Simulation summary

Calculations on HfPdAu₂(0 0 1) surface (space group Pmmn) (5.0 Å slab) with HSE06 (remark: doubtful: it includes the strain energy of another functional's geometry) yield a surface formation energy of 1.27 J m⁻².
Calculations on Sc₄Ni₂GaGe₄(1 1 0) surface (space group C2/m) (3.8 Å slab) with HSE12s (remark: doubtful: it includes the strain energy of another functional's geometry) yield a surface formation energy of 1.75 J m⁻².
With HSE06, we obtain for Ni₆BSn₂(1 1 1) surface (space group Fm3̄m) (17.4 Å slab) (remark: doubtful: it includes the strain energy of another functional's geometry) a surface formation energy of 1.42 J m⁻².
With PBEsol, we obtain for the (001) surface of SrCa2Te3 (space group Immm) (6.8 Å film) a surface formation energy of 0.76 J m⁻².
With LDA, we obtain for LaAlGe₂(0 0 1) surface (space group Cmcm) (11.8 Å slab) (remark: doubtful: it includes the strain energy of another functional's geometry) a surface formation energy of 0.67 J m⁻².
Calculations on Ba₂IrO₃(0 1 0) surface (space group Immm) (8.0 Å slab) with LDA (remark: doubtful: it includes the strain energy of another functional's geometry) yield a surface formation energy of 1.07 J m⁻².
With PBEsol, we obtain for Y₂Pd₂Al(1 0 0) surface (space group P4/mbm) (11.1 Å slab) a surface formation energy of 1.49 J m⁻².
Calculations on MgTi₂C(112̄0) surface (space group R3̄m) (7.7 Å slab) with AM05 (remark: doubtful: it includes the strain energy of another functional's geometry) yield a surface formation energy of 2.38 J m⁻².
With vdW-DF3-opt2, we obtain for the (10-10) surface of Ti6CuGa2 (space group P-62m) (6.3 Å film) (remark: doubtful: it includes the strain energy of another functional's geometry) a surface formation energy of 2.23 J m⁻².
With PBEsol, we obtain for Zr₂Ta₂WC₅(1 0 0) surface (space group C2/m) (9.2 Å slab) a surface formation energy of 3.54 J m⁻².
With r2SCAN, we obtain for ScAgZnAl(1 1 0) surface (space group F4̄3m) (4.5 Å slab) a surface formation energy of 1.26 J m⁻².
With BEEF-vdW, we obtain for the (100) surface of Fe2PtNi (space group I4/mmm) (7.3 Å film) (remark: doubtful: it includes the strain energy of another functional's geometry) a surface formation energy of 2.21 J m⁻².